Computed values

Mo native oxide (a-MoO3 model, OH density 4.1 nm⁻²) versus a-SiO2 (OH density 4.1 nm⁻²), initial uptake of MoO2Br2 with no inhibitor, at 10 Pa precursor by transition-state theory on ωB97M-V//r²SCAN+rVV10 (no better than guessing on published processes) (remark: r2SCAN+rVV10 missed its lab check on sticking probabilities; first steps on ideal surfaces, not a film's selectivity; one patch of a glass that a learned potential made; the limits are for a further step that takes 1 s or no time; the slab has a lower form; this approach missed its lab check on selectivity; uptake on oxidised Mo is rough) => lower limit of log10 of the uptake rate on oxidised Mo over that on SiO2 at 250 °C -3.7, lower limit of log10 of the uptake rate on oxidised Mo over that on SiO2 at 400 °C -2.8, lower limit of log10 of the uptake rate on oxidised Mo over that on SiO2 at 550 °C -2.2, upper bound of the log10 uptake-rate ratio of oxidised Mo to SiO2 at 250 °C 0.9, upper bound of the log10 uptake-rate ratio of oxidised Mo to SiO2 at 400 °C 0.8, upper bound of the log10 uptake-rate ratio of oxidised Mo to SiO2 at 550 °C 0.7